First-principles data

AuAg8Pd2 (C2/m) / r2SCAN meta-GGA / L* (CIELAB colour): 84 / a*: 2 / CIELAB yellow-blue coordinate b*: 8 / C* (CIELAB color): 8
RuMo3B3 (Cmcm) / r2SCAN meta-GGA / total magnetic moment per atom: 0.00 Bohr magnetons per atom